monoclinic ordered SnSe0.5S1.5 (#5) / DFT (PBEsol) / formation enthalpy -0.30 eV atom⁻¹
tetragonal ordered GaP0.5Sb0.5 (#115) / PBE+D3(BJ) / formation enthalpy -0.19 eV atom⁻¹
NbMoCr2Al2C2 (P3m1), 1 + 1 superlattice / DFT-LDA / formation enthalpy -0.28 eV atom⁻¹
NaAgTe (P4/nmm) / DFT (PBEsol) / formation enthalpy -0.52 eV atom⁻¹
trigonal Al2Ga2SbAs3 (#156), 2 + 2 superlattice / MS2 (remark: doubtful: it includes the strain energy of another functional's geometry) / formation enthalpy -0.37 eV atom⁻¹
orthorhombic Ti2AlSb (#47) / PET-OMat-S (machine-learned potential) / formation enthalpy -0.30 eV atom⁻¹
orthorhombic Ca2Mg2As2IBr (#25), 1 + 1 superlattice / PET-OMat-S (machine-learned potential) / formation enthalpy -1.00 eV atom⁻¹
ScTaRuFe (P4mm) / SevenNet-l3i5 (machine-learned potential) / formation enthalpy -0.39 eV atom⁻¹
tetragonal Ti2PdZn (#123) / r2SCAN meta-GGA (remark: doubtful: it includes the strain energy of another functional's geometry) / formation enthalpy -0.35 eV atom⁻¹
zinc-blende AlAs (#216) / DFT (PBEsol) / formation enthalpy -0.44 eV atom⁻¹; vs experimental value: formation enthalpy = -116.3 kJ/mol (cubic, 298 K)
monoclinic PbGePAs (#8) / r2SCAN+SOC (remark: doubtful: it includes the strain energy of another functional's geometry) / formation enthalpy 0.14 eV atom⁻¹
rhombohedral ordered Mo0.25W0.75 (#166) / PET-OMAD-S (machine-learned potential) / formation enthalpy 0.00 eV atom⁻¹
orthorhombic CuCo2Ge2 (#51) / DFT-LDA (remark: doubtful: it includes the strain energy of another functional's geometry) / formation enthalpy -0.22 eV atom⁻¹
orthorhombic LaYNi2C4 (#25), 2 + 2 superlattice / DFT (PBE) / formation enthalpy -0.35 eV atom⁻¹
monoclinic PdIrCo2Si4 (#6), 2 + 2 superlattice / PET-OMat-S (machine-learned potential) / formation enthalpy -0.56 eV atom⁻¹
trigonal FeHgSb2 (#164) / DFT (PBEsol) / formation enthalpy 0.09 eV atom⁻¹
tetragonal Rb2SnCdI6 (#83) / PET-OMat-S (machine-learned potential) / formation enthalpy -1.04 eV atom⁻¹
monoclinic PdBrCl (#9), 1 + 1 superlattice / DFT-LDA (remark: doubtful: it includes the strain energy of another functional's geometry) / formation enthalpy -0.57 eV atom⁻¹
monoclinic Ge4S2TeSe (#6), 2 + 2 superlattice / rVV10 / formation enthalpy -0.27 eV atom⁻¹
orthorhombic ordered Ta0.5Nb0.5W2 (#67), 2 + 2 superlattice / vdW-DF-C09 / formation enthalpy -0.06 eV atom⁻¹
orthorhombic NiGe / r2SCAN meta-GGA (remark: doubtful: it includes the strain energy of another functional's geometry) / formation enthalpy -0.27 eV atom⁻¹
tetragonal NiAgCu2Al2 (#99), 2 + 2 superlattice / MACE-MPA-0 (machine-learned potential) / formation enthalpy -0.23 eV atom⁻¹
monoclinic Nb2MoWS2Se6 (#6), 2 + 2 superlattice / DFT (PBE) (remark: doubtful: it includes the strain energy of another functional's geometry) / formation enthalpy -0.79 eV atom⁻¹
triclinic ordered Hf0.5Zr0.5Cl4 (#2), 2 + 2 superlattice / PBE+D3(BJ) / formation enthalpy -1.93 eV atom⁻¹
CdHgO2 (P3m1) / DFT (PBEsol) / formation enthalpy -0.62 eV atom⁻¹
tetragonal NiVPt (#129), 1 + 1 superlattice / LAK (remark: doubtful: it includes the strain energy of another functional's geometry) / formation enthalpy 0.14 eV atom⁻¹
rhombohedral Th2Sn3Bi3 (#166), 1 + 1 superlattice / PET-OMat-S (machine-learned potential) / formation enthalpy -0.36 eV atom⁻¹
trigonal CoNiTe4 (#164), 2 + 2 superlattice / DFT (PBE) (remark: doubtful: it includes the strain energy of another functional's geometry) / formation enthalpy -0.20 eV atom⁻¹
monoclinic InGaSeS (#6), 1 + 1 superlattice / PET-OMAD-S (machine-learned potential) / formation enthalpy -0.50 eV atom⁻¹
orthorhombic K2AgAs (#63) / PET-OMAD-S (machine-learned potential) / formation enthalpy -0.37 eV atom⁻¹
rhombohedral LiBiTi2O6 (#146) / r2SCAN meta-GGA / formation enthalpy -2.64 eV atom⁻¹
MoWGe2Si2 (Amm2), 1 + 1 superlattice / DFT (PBE) (remark: doubtful: it includes the strain energy of another functional's geometry) / formation enthalpy -0.17 eV atom⁻¹